First-principles data

Formula; Space group; System; expt.; Theory; Remark; Result
ordered Mg0.875Zn0.125S; No. 65; silver on the magnesium site (site 1 of 4), site fraction 1/21; -; r2SCAN+rVV10; -; "net magnetic moment of the simulation cell (spin only) 1 μB; maximum atom-resolved spin moment 0.252 μB"
As2Te3; -; free-standing 2D crystal; -; HSE06@PBE; -; "computed max. energy gap near EF 1.950 eV; computed energy gap between occupied and unoccupied states 1.950 eV"
KPt2Se3; No. 166; copper on the platinum site (6-fold site), site fraction 1/8; -; PBE; doubtful; substitution energy 1.54 eV
ordered Mg0.5Cd0.5Te; No. 122; (110) face, slab thickness = 6.9 Å; -; MACE-MPA-0 (machine-learned potential); -; specific surface energy 0.24 J/m^2
ordered CdSe0.2Te0.8; No. 160; antimony on the tellurium site (site 1 of 4), doped with 25% antimony; -; PBEsol; doubtful; "net magnetic moment of the simulation cell (spin only) 0.130 μB; maximum atom-resolved spin moment 0.040 μB"
ordered In0.5Ga0.25Al0.25P; No. 8; (010) face, slab thickness = 8.0 Å; bulk In0.5Ga0.25Al0.25P (alloy, F-43m): band gap 2.25 eV (disordered alloy, at direct-indirect crossover composition); r2SCAN; -; computed E_gap 1.67 eV
ordered Sn0.125Ge0.875; No. 38; neutral germanium vacancy (site 3 of 5), in the tin-rich limit, using a cell of 32 atoms; -; PBE; -; formation energy 1.29 eV
ordered Si2.5Ge1.5C; No. 119; -; -; PBE; -; "unit-cell edge length a 3.571 angstrom; unit cell dimension c 25.98 angstrom; mass density 3.833 g/cc; average nearest-neighbor distance ⟨dNN⟩ 2.155 angstrom; separation of the closest pair of atoms 2.039 angstrom"
ordered CuTe0.5Se0.5; No. 156; -; -; LDA; -; DOS within ~0.4 eV of EF 0.335 states/eV per atom
In3Ga3P4As2; No. 156; sulfur on the arsenic site (next to 4 In), site fraction 1/6; -; PBE+D3; doubtful: it includes the strain energy of another functional's geometry; substitution energy -0.43 eV
CoNi4Si10; No. 12; -; -; MACE-MPA-0 (machine-learned potential); -; "GH 56.64 GPa; VRH Young's modulus 153.5 GPa"
rhombohedral Sb; No. 166; (0001) face, slab thickness = 7.4 Å; -; PBE+D4; -; DOS within ~0.2 eV of EF 0.072 states/eV per atom
Au; -; gallium substitutional, doped with 12.5% gallium; -; r2SCAN; doubtful: the k-mesh, or the interpolation on it, may be too coarse; DOS within ~0.4 eV of EF 0.290 states/eV per atom
ordered In0.75Al0.25P0.25As0.75; No. 156; neutral aluminum on the phosphorus site, 32-atom simulation cell; -; PBEsol; -; computed energy gap between occupied and unoccupied states 0.000 eV
AlB5N6; No. 146; silicon on the nitrogen site (site 1 of 4), site fraction 1/24; -; LAK; -; "net magnetic moment of the simulation cell (spin only) 1 μB; maximum atom-resolved spin moment 0.258 μB"
α-CuGaO2; -; (11-20) face, slab thickness = 5.9 Å; -; B3LYP+D3(BJ); -; E_vac − E_CBM 3.29 eV